Computed values

Q: What does r²SCAN+D3(BJ) give for ZrHf3S8 in R-3m, no. 166?
A: The mean electron effective mass is 0.47 electron masses.

Q: What does rVV10 give for C3H5AuIN in P2_1/m, no. 11 (remark: doubtful)?
A: The mean electron effective mass is 4.30 electron masses.

Task: estimate the r²SCAN+D3(BJ)+SOC result for C7BrF4N in Pna2_1, no. 33 (P = 4 GPa).
Answer: mean electron effective mass 2.77 electron masses

Q: What does r²SCAN+rVV10 give for TiZrPb2O6 in Pmm2, no. 25 ((001) plane strained biaxially by -0.75%) (remark: doubtful)?
A: The mean electron effective mass is 1.12 electron masses.